DFT results

According to rev-vdW-DF2, Cl adatom layer on IrAl(110) terminated by both Al and Ir atoms (surface cell area 1.02 nm²) (remark: lies above a mixture of thinner and denser layers in rev-vdW-DF2) has a work function for an areal density of 10.8 adsorbates per nm² of 6.06 eV and a mean Bader charge per adsorbate at 10.8 per nm² of -0.56 e.